Calculated properties

Crystal; System; Functional; Remark; Result
O interstitial near the Al₂SiO₅/GaN(0001) interface; 5.4 Å into the GaN from interface 2, the N face, (000-1), of GaN against Al2SiO5, bonded to 4 Ga at charge +2, bonded to 3 Ga at charge -2, Fermi level at the VBM of GaN, against O2 molecules; r²SCAN; "one site in one model; includes a wider rearrangement of the stack; the defect moves or rebonds away from this site; not checked against measurements"; "defect formation energy in charge state +2 -0.36 eV; defect formation energy in charge state +1 0.61 eV"
β-Si₃N₄; iridium atom occupying a silicon lattice site, charge -2, spin 1/2, about C1 symmetry, nucleus: N with 2 Si at 1.64 Å and 1 Ir at 2.14 Å, 2.14 Å from the atom with the most spin; r²SCAN on HSE06 geometries; "the ground state is unsure; in a test radical the isotropic part was over 25% off the all-electron value"; "isotropic hyperfine parameter A_iso of ¹⁴N 35.5 MHz; dipolar hyperfine coupling T of ¹⁴N (A∥ = A_iso + 2T) 5.64 MHz"
Ge on W's site in amorphous Ni55W45; mean over sites; PBEsol on r²SCAN geometries; "not checked against measurements; a learned potential made the glass; some hops end in hardly any well; only 1 site gave a value; sites were chosen for an easy hop of the host's atom"; vacancy-mediated migration barrier into an adjacent W vacancy 0.12 eV
GaAlAs2 (P-4m2) with C on 6.25% of the As sites (1.4×10²¹ cm⁻³); ordered alloy, periodic array of neutral dopants, at the undoped r2SCAN lattice, no spin-orbit coupling; r²SCAN; not checked against measurements; "doped-to-undoped band velocity ratio at the Fermi surface, corrected for supercell band folding 0.97; spectral weight of the unfolded band at the Fermi surface 91 %; C contribution to the band at the Fermi level 2.0 %; replaced-atom character of the undoped band at the Fermi surface 4.8 %"